Simulation summary

Within r²SCAN+rVV10, ordered Hg₀.₇₅Zn₀.₂₅Te (I-42m) is found to have a magnetic moment per atom of 0.00 Bohr magnetons per atom.
Mn₂FeCl₆ (P-42₁m) was studied in r²SCAN+U (remark: the magnetic order is undecided), where its magnetic moment per atom equals 0.00 Bohr magnetons per atom.
Within r2SCAN, Sm₃CSb (Pm-3m) (remark: 4f moments left out) is found to have a magnetic moment per atom of 0.00 Bohr magnetons per atom.
KFe(SO4)2·H2O (P21/m) was studied in r²SCAN+rVV10, where its magnetic moment per atom equals 0.00 Bohr magnetons per atom.